Calculated properties

the molybdenum vacancy on the (111) face of body-centered cubic molybdenum (supercell enlarged to 135 sites, unreconstructed) was studied in PBEsol (remark: the same calculation in r2SCAN missed its lab check on pure metals' adatoms; this ideal face wouldn't be stable in equilibrium), where its migration barrier equals 1.63 eV.

Within RPBE, substitutional Si on the W sublattice paired with a single W vacancy in pentatungsten trisilicide in I4/mcm, no. 140 (remark: the same calculation in r2SCAN missed its lab check on diffusion in compounds; a lower path may exist) is found to have a migration barrier (in the basal plane) of 3.65 eV, an activation energy of diffusion, formation plus migration (in the basal plane, stoichiometric crystal at 300 °C) of 6.04 eV, a migration barrier counted from the lowest metastable state on its path (in the basal plane) of 3.50 eV, a migration barrier (along c) of 2.89 eV, an activation energy of diffusion, formation plus migration (along c, stoichiometric crystal at 300 °C) of 5.27 eV and a migration barrier counted from the lowest metastable state on its path (along c) of 2.74 eV.

Diffusion of the Ga<sub>Ir</sub>-V<sub>Ir</sub> complex in iridium (path: the lowest for long-range travel) was studied in r2SCAN, where its migration barrier equals 2.41 eV.

the lanthanum vacancy at the silicon-terminated (112) face of LaSi<sub>2</sub> in the ThSi<sub>2</sub> structure (without reconstruction, thermodynamically most stable termination) was studied in RPBE (remark: the same calculation in r2SCAN missed its lab check on pure metals' adatoms; a lower path may exist; this ideal face wouldn't be stable in equilibrium), where its migration barrier (across [-110]) equals 1.71 eV and its activation energy of diffusion, formation plus migration (across [-110], stoichiometric crystal at 300 °C) equals 2.11 eV.

Within r2SCAN, Ga migration by the interstitial mechanism in 3C-SiC in F-43m (path: the lowest for long-range travel, charge +3) (remark: not checked against measurements) is found to have a migration barrier of 2.74 eV.

diffusion of the Ru self-interstitial along the Σ7 (321)[-111] symmetric tilt grain boundary in CsCl-type RuAl was studied in RPBE (remark: not checked against measurements; may depend on the cell's width), where its migration barrier (along [1-45]) equals 1.46 eV, its migration barrier in the easiest direction minus the bulk's equals 0.29 eV and its migration barrier in the easiest direction minus the bulk's, plus the segregation energy equals -2.94 eV.

Within PBEsol, the Al adatom on Al-terminated Cmmm Al2Ti(110) (ideally cut slab, most stable surface termination, lattice constants b > a) (remark: the same calculation in r2SCAN missed its lab check on pure metals' adatoms; this ideal face wouldn't be stable in equilibrium) is found to have a migration barrier (along [001]) of 0.77 eV and a migration barrier (across [001]) of 1.02 eV.

Ru<sub>i</sub> diffusion in Ti<sub>2</sub>AlC in P6<sub>3</sub>/mmc, no. 194 was studied in optB86b-vdW on r2SCAN geometries (remark: not checked against measurements), where its migration barrier (within the (001) plane) equals 0.55 eV, its upper bound on the migration barrier (in all three dimensions) equals 7.19 eV and its solution energy at the highest saddle (against bulk Ru) equals 1.16 eV.

Ge<sub>i</sub> diffusion in anatase titanium dioxide in I4<sub>1</sub>/amd, no. 141 (path: the lowest for long-range travel, charge +4) was studied in PBEsol (remark: not checked against measurements), where its migration barrier equals 1.19 eV, its migration volume (positive if pressure raises the barrier) equals -1.0 Å³, its slope of the migration barrier with tensile biaxial strain in the (001) plane equals -11 meV/%, its slope of the migration barrier with tensile strain under uniaxial stress along [100] (minimum over orientations) equals -43 meV/% and its slope of the migration barrier with tensile strain under uniaxial stress along [100] (maximum over orientations) equals 34 meV/%.

H<sub>i</sub> diffusion in c-indium oxide (path: the lowest for long-range travel, charge +1) was studied in HSE06 (remark: not checked against measurements), where its migration barrier equals 0.82 eV, its migration volume (positive if pressure raises the barrier) equals 1.7 Å³, its slope of the migration barrier with tensile biaxial strain in the (001) plane (minimum over orientations) equals -59 meV/%, its slope of the migration barrier with tensile biaxial strain in the (001) plane (maximum over orientations) equals 29 meV/%, its slope of the migration barrier with tensile strain under uniaxial stress along [110] (minimum over orientations) equals -40 meV/% and its slope of the migration barrier with tensile strain under uniaxial stress along [110] (maximum over orientations) equals 24 meV/%.

Within RPBE on r2SCAN geometries, vacancy-assisted Ag migration in zirconium nitride in Fm-3m, no. 225 (substituting for N, as a complex with a vacant N site) (remark: not checked against measurements; activation energies built on it missed their lab check) is found to have a migration barrier (in all three dimensions) of 3.00 eV and a top of the highest hop in which the guest moves (above the lowest guest-vacancy pair) of 2.40 eV.

Within PBEsol on r2SCAN geometries, Ni<sub>i</sub> diffusion in zirconium diboride in P6/mmm, no. 191 (remark: not checked against measurements) is found to have a migration barrier (within the (001) plane) of 1.54 eV, a migration barrier (in all three dimensions) of 1.88 eV, an energy of the true interstitial above the lowest form, where it takes a host atom's site of 1.26 eV and a migration barrier as a true interstitial, never resting on a host atom's site of 0.28 eV.

diffusion of the Si vacancy in bulk C11b WSi2 was studied in PBEsol (remark: not checked against measurements), where its migration barrier equals 0.67 eV.

N<sub>i</sub> diffusion in niobium (path: the lowest for long-range travel) was studied in r2SCAN (remark: an unconfirmed saddle), where its migration barrier equals 1.46 eV.

a single Hf adatom on the mixed Hf/Si-terminated C49-HfSi<sub>2</sub>(001) surface (ideal bulk-truncated surface) was studied in PBEsol (remark: the same calculation in r2SCAN missed its lab check on pure metals' adatoms; its lowest form is Hf on Si's site plus Si adatom; a lower path may exist; uses lower magnetic states in which it wasn't relaxed; this ideal face wouldn't be stable in equilibrium), where its migration barrier (along [100]) equals 1.23 eV, its activation energy of diffusion, formation plus migration (along [100], stoichiometric crystal at 300 °C) equals 3.41 eV, its migration barrier counted from the lowest metastable state on its path (along [100]) equals 1.04 eV, its saddle-point energy relative to the unreconstructed defect (along [100]) equals 1.18 eV, its migration barrier (across [100]) equals 3.18 eV and its activation energy of diffusion, formation plus migration (across [100], stoichiometric crystal at 300 °C) equals 5.36 eV.

Within PBEsol, the Ti adatom on Al/Ti-terminated L10 TiAl(101) (ideal cut) (remark: the same calculation in r2SCAN missed its lab check on pure metals' adatoms; uses lower magnetic states in which it wasn't relaxed) is found to have a migration barrier (along [010]) of 0.33 eV, an activation energy of diffusion, formation plus migration (along [010], stoichiometric crystal at 300 °C) of 1.55 eV, a migration barrier (across [010]) of 0.73 eV and an activation energy of diffusion, formation plus migration (across [010], stoichiometric crystal at 300 °C) of 1.95 eV.

Within HSE06, diffusion of the Cl<sub>O</sub>-V<sub>O</sub> complex in magnesium oxide (path: the lowest for long-range travel, charge +3) (remark: an unconfirmed saddle; not checked against measurements) is found to have a migration barrier of 2.11 eV.

Within PBEsol, interstitial Rh in RhAl in Pm-3m (remark: the same calculation in r2SCAN missed its lab check on diffusion in compounds) is found to have a migration barrier of 0.42 eV and an activation energy of diffusion, formation plus migration (stoichiometric crystal at 300 °C) of 7.59 eV.

Zr<sub>i</sub> diffusion in silicon (path: the lowest for long-range travel, charge +1) was studied in HSE06 (remark: a change of spin could lower the barrier), where its migration barrier equals 2.58 eV.

the Al adatom on Al/Lu-terminated C15 Al2Lu(110) (without reconstruction, thermodynamically most stable termination) was studied in RPBE (remark: the same calculation in r2SCAN missed its lab check on pure metals' adatoms; a lower path may exist; this ideal face wouldn't be stable in equilibrium), where its migration barrier (across [-110]) equals 1.80 eV.

Within r2SCAN, Ca migration by the interstitial mechanism in zinc-blende SiGe in F-43m (an ordered alloy, path: the lowest for long-range travel, charge +2) (remark: not checked against measurements) is found to have a migration barrier of 1.55 eV, a migration volume (positive if pressure raises the barrier) of 4.7 Å³, a slope of the migration barrier with tensile biaxial strain in the (001) plane of -32 meV/%, a slope of the migration barrier with tensile strain under uniaxial stress along [110] (minimum over orientations) of -72 meV/% and a slope of the migration barrier with tensile strain under uniaxial stress along [110] (maximum over orientations) of 41 meV/%.

Within r2SCAN, diffusion of the Ni vacancy along the (111) twin boundary in MnP-type NiSi (remark: not checked against measurements) is found to have a migration barrier (along [1-10]) of 1.76 eV, a migration barrier (in the plane, perpendicular to [1-10]) of 1.76 eV, a migration barrier in the easiest direction minus the bulk's of -0.35 eV and a migration barrier in the easiest direction minus the bulk's, plus the segregation energy of -0.67 eV.

Na migration by the interstitial mechanism in rutile GeO2 in P42/mnm (path: the lowest for long-range travel along one line, charge +1) was studied in HSE06 (remark: not checked against measurements), where its migration barrier equals 0.23 eV, its migration volume (positive if pressure raises the barrier) equals 0.8 Å³, its slope of the migration barrier with tensile biaxial strain in the (001) plane equals -38 meV/% and its slope of the migration barrier with tensile strain under uniaxial stress along [100] equals -11 meV/%.

Vacancy-assisted Mo migration in titanium disilicide in Fddd, no. 70 (on the Ti sublattice, in a pair with one Ti vacancy, cell setting with a < b < c) was studied in PBEsol on r2SCAN geometries (remark: not checked against measurements; activation energies built on it missed their lab check), where its migration barrier (in all three dimensions) equals 5.21 eV and its top of the highest hop in which the guest moves (above the lowest guest-vacancy pair) equals 5.21 eV.